Within r2SCAN meta-GGA, Li2TaNbO6 (space group R3) (R3 order with 77% unlike pairs) (remark: doubtful: it includes the strain energy of another functional's geometry) is found to have a total energy with respect to the R3 configuration with 100% unlike-atom pairs of 58.28 meV per atom.

Within PBE0, Sc2InGaO6 (space group R3) (R3 order with 12% unlike pairs) (remark: doubtful: it includes the strain energy of another functional's geometry) is found to have a total energy with respect to the R3 configuration with 100% unlike-atom pairs of -4.806 meV per atom.